Computed values

| compound | space group | case | theory | remark | result |
|---|---|---|---|---|---|
| Cl-terminated Si<sub>0.5</sub>Ge<sub>0.5</sub>(100)-(2×1) (one Cl per dimer atom) | - | Ru atom (in O3Ru; bonded to 3 O, and to Ge of the surface) of reacted RuO4 (split into O2Ru (on Ge and Si), O (on Ge and Si) and O (on Si)), coverage 0.82 per nm² | PBEsol ΔSCF on r2SCAN+rVV10 geometries | not checked against measurements; one random arrangement of the alloy; other products may be lower; less sure, as electrons probably drifted into a level that the hole pulls down; less sure for a transition metal in a compound | Ru 3d5/2 binding energy shift relative to Ru bonded to 4 O in gas-phase RuO<sub>4</sub> -7.91 eV |
| zircon-type HfSiO<sub>4</sub> | - | antisite Si on the Hf sublattice paired with antisite Si on the Hf sublattice, charge -2 | r2SCAN meta-GGA | such values missed their lab check | initial-state O 1s BE shift vs. pristine bulk (one atom, 1.4 Å from defect center) -0.79 eV; initial-state O 1s BE shift vs. pristine bulk (one atom, 1.5 Å from defect center) -0.66 eV; initial-state O 1s BE shift vs. pristine bulk (one atom, 2.3 Å from defect center) -0.50 eV; initial-state O 1s BE shift vs. pristine bulk (one atom, 2.4 Å from defect center) 0.15 eV; initial-state O 1s BE shift vs. pristine bulk (one atom, 2.8 Å from defect center) 0.55 eV; initial-state O 1s BE shift vs. pristine bulk (one atom, 3.0 Å from defect center) -1.91 eV |
| Nb<sub>2</sub>N | P-31m | vacancy-mediated Ca diffusion, on Nb's site, paired with a vacancy of Nb, rich limits set by the pure elements or spontaneous vacancies, ignoring other compounds | optB86b-vdW on r2SCAN geometries | the same calculation in r2SCAN missed its lab check; diffusion in real samples may be far faster | E<sub>a</sub> for diffusion, equilibrium c<sub>v</sub>, Nb-rich 6.24 eV; E<sub>a</sub> for diffusion, equilibrium c<sub>v</sub>, N-rich 4.66 eV |
| amorphous Ga-Zn oxide (Ga:Zn = 1:1) | - | Ga atom (bonded to 4 O and 1 H; to 5 O without the defect; 2.06 Å from the defect) at an O vacancy holding one H (charge +1; as H on metal; the missing O was bonded to 1 Ga and 3 Zn; nearest metals Zn at 1.7 Å, Zn at 2.0 Å, Ga at 2.1 Å, Zn at 2.9 Å and Ga at 3.4 Å) | LAK on r2SCAN geometries | such values missed their lab check; a learned potential made the glass | quadrupole interaction constant C_Q of the ⁷¹Ga nucleus 28.6 MHz |
| amorphous GeSe2 | - | reaction Ge-Se + H2O → Ge-OH + H-Se of one molecule with one Ge-Se bond, at one 2.39 Å bond picked as typical, with the attacked Ge bonded to 4 Se, and the leaving Se to 2 Ge at an angle of 78° to the bond | PBE0-D3(BJ) on r2SCAN+rVV10 geometries | barely checked against measurements; a learned potential made the glass; probably about 0.2 eV too low, to judge by coupled cluster on molecules; the highest of 2 saddles | saddle-point energy (isolated molecule + pristine glass taken as zero) 1.19 eV; E<sub>TS</sub> − E(lowest state of the molecule beside the bond) 1.57 eV |
| Ir-site Mo at the [1-10] symmetric tilt Σ3 (111) grain boundary in CsCl-type IrAl | - | one solute atom per 0.62 nm² | r2SCAN meta-GGA | not checked against measurements | lowest segregation energy, referenced to a substitutional site in bulk IrAl (negative values favour segregation) 0.85 eV |
| antipolar Pbca HfO<sub>2</sub> (010) slab in vacuum (6 cation layers) | - | indexed on a 10.0 × 5.2 × 5.0 Å cell, with 2 HF taken up on each face per 50 Å² cell | one-shot HSE06 on r2SCAN+rVV10 orbitals and geometries | not checked against measurements; the bare film is only metastable; sensitive to the arrangement of H | ionisation potential shift relative to the clean slab (measured from the bulk valence band maximum, averaged over the two faces) -1.44 eV |
| amorphous Ga-Zn-O with Ga:Zn = 1:5 | - | Zn atom (with a share of the trapped electrons; neighbours O at 1.94, 2.10 and 2.14 Å; nearest metal Zn at 2.42 Å; 1.59 Å from the defect) at an O vacancy (charge 0; the missing O was bonded to 1 Ga and 2 Zn; nearest metals Zn at 1.6 Å, Zn at 1.6 Å, Ga at 2.4 Å, Zn at 2.7 Å and Zn at 2.8 Å) | LAK ΔSCF on r2SCAN geometries | not checked against measurements; a learned potential made the glass | Zn 2p core-level shift (CLS) from the mean Zn binding energy in the pristine film -0.31 eV |
| amorphous In2O3 | - | In atom (bonded to 6 O; to 5 O without the defect; 3.61 Å from the defect) at interstitial H (charge +1; as a hydroxyl; nearest metals In at 2.6 Å, In at 2.7 Å, In at 2.8 Å, In at 2.9 Å and In at 2.9 Å) | LAK on r2SCAN geometries | such values missed their lab check, which had only other elements; a learned potential made the glass | indium-115 quadrupolar coupling C_Q 265 MHz |
| cubic AlAs | - | Si incorporated on the Al sublattice paired with O incorporated on the As sublattice, in its lowest form at each charge | HSE06 hybrid DFT | not checked against measurements | donor level (+1/0) above E<sub>v</sub> 0.67 eV; pressure coefficient of the energy separation from the VBM up to the (+1/0) level -19 meV/GPa; pressure coefficient of the energy separation from the (+1/0) level up to the CBM -1 meV/GPa |
| normal Si-O bond in the near-interface region of the Si<sub>4</sub>O<sub>5</sub>N<sub>2</sub>/Si(001) stack | - | 1.4 Å into the amorphous Si4O5N2 from interface 1, total charge 0, reaction: among the atoms of Si-O + H2O, a step that breaks O-H and forms Si-O and O-H | r2SCAN + transition-state theory with a kT/h prefactor | one path at one site in one model; a more direct path may be much lower; not checked against measurements | log10 of the zero-point-energy-corrected forward reaction frequency in Hz (s⁻¹) at 125 °C -10.1; log10 of the zero-point-energy-corrected forward reaction frequency in Hz (s⁻¹) at 400 °C -0.5; log10(k<sub>rev</sub>/s⁻¹) with zero-point energy correction at 125 °C 1.5; log10(k<sub>rev</sub>/s⁻¹) with zero-point energy correction at 400 °C 6.4 |
| SiHCl<sub>3</sub>(ad) → SiCl<sub>3</sub>(ad) + H(ad) on RuSi(110) (CsCl prototype, Ru/Si-terminated) with CO precoverage 6.2 nm⁻² | - | 0.97 nm² cell | rev-vdW-DF2 | this method missed its lab check on clean surfaces' barriers; the clean surface's value is doubtful; DFT didn't follow the whole path | change in transition-state energy from the clean surface, with both energies relative to the gas 0.17 eV |
| MgO | Fm-3m | Ti incorporated on the Mg sublattice paired with Ga incorporated on the Mg sublattice, in its lowest form at each charge | r2SCAN meta-GGA | not checked against measurements | relaxation volume for q = -1, E<sub>F</sub> at the VBM 15.6 Å^3; charge-state -1 relaxation volume, Fermi level pinned to the conduction band edge 5.8 Å^3 |
| Ni<sub>2</sub>Al<sub>3</sub> | P-3m1 | vacancy-mediated Ca diffusion, on Ni's site, paired with a vacancy of Ni | RPBE on r2SCAN geometries | not checked against measurements; the host rearranges differently round the pair and the lone vacancy; in the lowest pair an atom of Al has filled the Ni vacancy and left its own site empty | impurity–vacancy binding energy (positive if attractive) 2.47 eV |
| underdense amorphous InGaZnO<sub>4</sub> of density 5.24 g/cm³ | - | O atom (neighbours Ga at 1.91 Å (which has 5 O), In at 2.03 Å (5 O), In at 2.15 Å (7 O), In at 2.51 Å (6 O)), defect-free, quenched sample 2, 1 eV broadening, energy scale calibrated to ZnO's measured peak | r2SCAN with half a core hole | not checked against measurements; a learned potential made the glass | O K-edge absorption cross section at the 1st of 4 peaks 1.11 Mb; O K-edge XANES peak height (absolute cross section, 2nd of 4 peaks) 0.91 Mb; absolute height of the 3rd of 4 oxygen K-edge absorption peaks 0.84 Mb; peak absorption cross section σ<sub>peak</sub> at the oxygen K edge (4th peak out of 4) 0.53 Mb |
| β-Ga2O3 | C2/m | Hg on Ga's site, charge 0, spin 1/2, on the Ga site with 6 O at a mean 2.00 Å, about C1 symmetry, nucleus: O with 2 Ga at 1.82 Å and 1 Hg at 2.10 Å, 2.1 Å from the atom with the most spin | HSE06 hybrid DFT | - | a<sub>iso</sub>(¹⁷O) -64.4 MHz; ¹⁷O anisotropic hfi parameter (A∥ − a)/2 -22.4 MHz; ¹⁷O NQCC 8.15 MHz; asymmetry parameter η 0.38; Voronoi atomic spin population ρ 0.132 electrons; integrated s spin density inside the atomic PAW sphere 0.008 electrons |
| hydroxylated monoclinic ZrO2(001), with 7.5 bridging OH per nm² | - | band of the bend of OH bonded to two Zr (the 3rd highest in wavenumber of 3 such; 2 modes per cell) at the reacting site before the step O-H* + HfCl4 → O-HfCl3* + HCl, 1.1 nm² cell | DFT (PBEsol) | such values missed their lab check in r2SCAN+rVV10; less sure, as it couples to atoms that were held | intensity-weighted ⟨ν̃_harm⟩ 609 1/cm |
| amorphous In-Zn oxide (In:Zn = 2:1) | - | O atom (bonded to 2 In and 2 Zn; 3.13 Å from the defect) at an O vacancy holding one H (charge +1; as H on metal; the missing O was bonded to 3 In and 1 Zn; nearest metals In at 2.1 Å, Zn at 2.4 Å, In at 2.6 Å, In at 2.7 Å and In at 3.0 Å) | r2SCAN meta-GGA | such values missed their lab check; a learned potential made the glass; includes a lasting rearrangement of the glass | NQCC C_Q for ¹⁷O 2.90 MHz; electric field gradient asymmetry parameter 0.64 |
| hexagonal GaN | - | Re incorporated on the Ga sublattice, charge +3, spin 1/2, about Cs symmetry, nucleus: Ga with 4 N at 1.91 to 2.08 Å, 3.25 Å from the atom with the most spin, mean of 2 alike | DD-PBE0 on HSE06 geometries | - | ⁶⁹Ga quadrupole coupling constant 43.0 MHz; Voronoi atomic spin population ρ 0.012 electrons |
| Si(111):CH<sub>3</sub> (1 ML, atop every top Si) | - | one impact of a neutral 25 eV Ar atom, incident along the normal, aimed at a point 0.1 Å from the highest Si atom, on a line that passes 0.96 Å from H 2.3 Å above the top and 0.99 Å from H 2.3 Å above the top, slab at 0 K, depths below the host's highest atom, negative above it | r2SCAN molecular dynamics | one trajectory, not a mean | total kinetic energy of the slab atoms after 355.6 fs 4.58 eV |
| diffusion of the pair of substitutional Ag and a vacancy on Al sites along the Σ3 (112)[1-10] symmetric tilt grain boundary in L12 Al3Sc | - | - | RPBE | not checked against measurements | migration activation energy E<sub>a</sub>,m parallel to [1-10] 0.98 eV; migration activation energy E<sub>a</sub>,m parallel to [11-1] 0.93 eV; minimum migration barrier over directions, relative to the bulk value -0.03 eV; migration barrier in the easiest direction minus the bulk's, plus the segregation energy -0.17 eV |
| the transition state of the gas-phase protolysis Al(C2H5)2F + HF → Al(C2H5)F2 + C2H6 | - | singlet path | ωB97X-D3(BJ) | - | magnitude of the imaginary vibrational frequency 416 1/cm; Hirshfeld fragment charge (first reactant) -0.05 e |
| product complex of the gas-phase ligand exchange Pt(acac)2 + Al(CH3)2Cl → Pt(acac)Cl + Al(acac)(CH3)2 | - | singlet; acac: acetylacetonate | ωB97X-D3(BJ) | - | Pt–O distance (bond broken in the reaction) 3.52 Å; Mayer bond order of the reaction's scissile Pt–O bond 0.03; Al–Cl distance (bond broken in the reaction) 3.56 Å; Mayer bond order of the reaction's scissile Al–Cl bond 0.06; separation of the platinum and chlorine atoms between which the reaction forms a bond 2.27 Å; Pt–Cl Mayer BO (bond made in the reaction) 0.86 |
| 2H-AlN | - | native N interstitial paired with Sc incorporated on the Al sublattice, charge 0, spin 1/2, about Cs symmetry, nucleus: N with 4 Al at 1.87 to 1.91 Å, 3.01 Å from the atom with the most spin, mean of 2 alike | HSE06 hybrid DFT | - | principal component of A(¹⁴N) with the smallest absolute value 2.24 MHz; intermediate-magnitude principal value of the ¹⁴N hyperfine tensor 2.25 MHz; largest-magnitude principal value of the ¹⁴N hyperfine tensor 4.42 MHz; core-polarization contribution to the ¹⁴N isotropic hyperfine coupling constant -0.55 MHz |
| one B atom on free-standing monolayer 1H-MoS2 with two S vacancies, one in each face and as close as they can be | - | - | rev-vdW-DF2 on r2SCAN+rVV10 geometries | r2SCAN+rVV10 missed the one such barrier measured; bonds of the sheet break open; only between two bound sites, not for getting free; leaving the opening costs more; partly strain, at r2SCAN+rVV10's lattice constant | ΔE‡ for passage through the sheet (from the landing site) 0.69 eV |
| conversion of adsorbed CH<sub>3</sub>CH(CH<sub>3</sub>)OH to adsorbed CH<sub>3</sub>CH(CH<sub>2</sub>)OH plus adsorbed hydrogen on Ru(0001) covered beforehand by 1.3 DMPD per nm² | - | 1.59 nm² cell, dmpd: 2,4-dimethylpentadienyl | rev-vdW-DF2 | this method missed its lab check on clean surfaces' barriers | transition-state energy relative to the adsorbed reactant 0.68 eV |
| V2N | P-31m | O migration by the interstitial mechanism, at the highest saddle for diffusion within the (001) plane, O next to 4 V | r2SCAN meta-GGA | - | minimum O-V distance 1.85 Å; d(O–nearest ideal V site) 1.38 Å; oxygen hopping distance 1.47 Å |
| hydroxylated α-cristobalite SiO<sub>2</sub>(101) (single silanols, 4.9 OH/nm²) | - | reaction O-Ta(NMe2)4* → O-Ta(NMe2)2(NMeCH2)* + HNMe2 (hydrogen transfer between ligands; following O-H* + Ta(NMe2)5 → O-Ta(NMe2)4* + HNMe2; the grafted Ta is bonded to one O of the surface), 1.63 nm² cell | r2SCAN+rVV10 | - | calculated HOMO–LUMO gap of the thin slab before reaction (including surface states) 3.81 eV; calculated thin-slab band gap with surface states for the activated complex 3.16 eV; calculated final-state band gap E<sub>g</sub> of the thin slab (with surface states, without any gas-phase product) 4.19 eV |
| reactant complex of the gas-phase oxidative addition Rh(hfac)(CO) + H2O → RhH(hfac)(OH)(CO) | - | singlet; hfac: hexafluoroacetylacetonate | r2SCAN-D4//ωB97X-D3(BJ) | not checked against measurements | 298 K enthalpy referenced to the isolated reactants -121.2 kJ mol⁻¹ |
| the aqueous cleavage of the Zr-O bond of Zr(OH)3-OZr(OH)3 (a cluster model of ZrO2) by oxalic acid | - | 3 further explicit waters, etchant at 1 mol/L, an alternative to the lowest path found, a path on which the metal first binds the new group | LC-ωPBE-D3(BJ)/SMD//B3LYP-D4 | this method missed its lab check; the vibrations don't confirm a saddle; the metal has fewer neighbors than in many solids, so may react far more easily than its film; the metal may hold too few waters; ωB97M-V's barriers on metals are below measured ones; forms with a further bridge, which can be much lower, were left out | overall free-energy barrier ΔG‡ (25 °C, largest climb from the reactants or any earlier minimum) 47.3 kJ mol⁻¹ |
| interstitial W in amorphous GeSe | - | mean over cells' lowest sites | DD-PBE0 on r2SCAN geometries | not checked against measurements; a learned potential made the glass; an electronic state is unsure; inside a band | transition level (+6/+4) above E<sub>v</sub> -0.13 eV |
| near-interface oxygen interstitial in SiO<sub>2</sub>/4H-SiC(1-100) | - | 1.8 Å into the 4H-SiC from interface 2, bonded to 1 C + 1 Si at charge +2, bonded to 3 Si at charge -2, Fermi level at the VBM of 4H-SiC, against O2 molecules | HSE06 hybrid DFT | one site in one model; includes a wider rearrangement of the stack; not checked against measurements | E^f (q = -1) 3.79 eV |